scheelite-type ZrGeO4, biaxially strained by -1.5% in the (001) plane, cell otherwise fixed
functional: r2SCAN
remark: doubtful
hole mass (harmonic mean over directions): 1.464 m_e

C2H6Hg (space group P21/c), +3.38% shear strain between [001] and [010]
functional: vdW-DF2
remark: doubtful
hole mass (harmonic mean over directions): 1.981 m_e